When Pt incorporated on the Pd sublattice (Pt_Pd) in InPdTi6 (space group Pm-3, no. 200) (1 out of 4) is calculated with r2SCAN+rVV10, the density of states within about 0.4 eV of the Fermi energy is 1.157 states/eV per atom. When a neutral Co monovacancy (V_Co) in Co4Hf3Si4 (space group Immm, no. 71) (33 atoms per supercell) is calculated with HSE, the density of states within about 0.4 eV of the Fermi energy is 0.372 states/eV per atom. We ran r²SCAN on a neutral Hf monovacancy (V_Hf) (8-fold site) in NiHf2Si2 (space group C2/m, no. 12) (30 atoms per supercell) (remark: doubtful: the average over energy may be far from the value at the Fermi level itself, and can even change the other way) and found that its density of states within about 0.4 eV of the Fermi energy is 0.462 states/eV per atom. When a neutral Pt vacancy in PtAu (space group P63/mmc) (48-atom cell) is calculated with HSE, the density of states within about 0.4 eV of the Fermi energy is 0.434 states/eV per atom. When Bi4AgPd3Sr2 (space group P-4m2, no. 115) is calculated with BEEF-vdW, the density of states within about 0.4 eV of the Fermi energy is 0.441 states/eV per atom. When TiCrCN (space group P-1, no. 2) is calculated with r2SCAN-L, the density of states within about 0.4 eV of the Fermi energy is 0.330 states/eV per atom and the maximum atom-resolved spin moment is 2.219 μB. When SnGe4Si9 (space group R3m) is calculated with HISS, the density of states within about 0.4 eV of the Fermi energy is 0.031 states/eV per atom. We ran HISS on a neutral vanadium monovacancy (v_V) (site 1 of 7) in Pd3V13 (space group Amm2, no. 38) (32 atoms per supercell) and found that its density of states within about 0.4 eV of the Fermi energy is 0.732 states/eV per atom. We ran GGA-PBEsol on Pb incorporated on the Al sublattice (Pb_Al) (site 9 of 9) in Al9CuAgPt (space group P4mm, no. 99) (1 out of 36) and found that its density of states within about 0.4 eV of the Fermi energy is 0.312 states/eV per atom. We ran HSE on MoW2ZrN2 (space group P4mm, no. 99) and found that its density of states within about 0.4 eV of the Fermi energy is 0.435 states/eV per atom, its G_Hill is 84.17 GPa, its Young's modulus E in the Hill approximation is 229.7 GPa, its stiffness matrix element C11 is 394.1 GPa, its stiffness matrix element C12 is 345.1 GPa and its stiffness matrix element C13 is 202.1 GPa. When PtHfSr (space group P4/nmm, no. 129) is calculated with GGA-PBEsol, the density of states within about 0.4 eV of the Fermi energy is 0.886 states/eV per atom. We ran vdW-DF2 on Pt2MnZr (space group I4/mmm, no. 139) and found that its density of states within about 0.4 eV of the Fermi energy is 0.745 states/eV per atom, its spin polarization ratio near the Fermi energy is -51.00 % and its maximum atom-resolved spin moment is 3.268 μB. When a neutral C interstitial in TiCo2Al5 (space group I4/mmm) (32-atom cell) is calculated with vdW-DF2, the density of states within about 0.4 eV of the Fermi energy is 0.437 states/eV per atom. We ran r²SCAN on Ag substituting for Zn (site 3 of 3) in Ca2Zn4AlGe3 (space group P-4m2) (1 in 16) and found that its density of states within about 0.4 eV of the Fermi energy is 0.178 states/eV per atom. When a neutral Au monovacancy (V_Au) (next to 4 Ag and 8 Au) in AgAu4Ni (space group P4/mmm, no. 123) (24 atoms per supercell) is calculated with r2SCAN+rVV10, the density of states within about 0.4 eV of the Fermi energy is 0.702 states/eV per atom. When a neutral Si-on-W antisite (Si_W) in CoWZrSi2 (space group I-4m2, no. 119) (25 atoms per supercell) is calculated with HSE, the density of states within about 0.4 eV of the Fermi energy is 0.344 states/eV per atom, the spin polarization ratio near the Fermi energy is -7.90 %, the total magnetic moment per cell is 11.06 μB and the maximum atom-resolved spin moment is 2.260 μB.